Computed values

## triclinic CaSi2B2O8 in P-1, no. 2, (2-10) slab
r²SCAN+rVV10 results
γ_surf: 1.05 J/m2

## monoclinic LuZnFeO4 in P2/m, no. 10
HSE06 results
total magnetic moment per atom: 0.00 μ_B/atom

## rhombohedral UHf3N4 in R-3m, no. 166
r2SCAN results
ΔEf: -1.84 eV atom⁻¹

## Ni5ZrO4(BO3)2 in Pnma, elements: metals
r²SCAN+U results
E_form of the lowest-energy stoichiometric antisite pair: 0.68 eV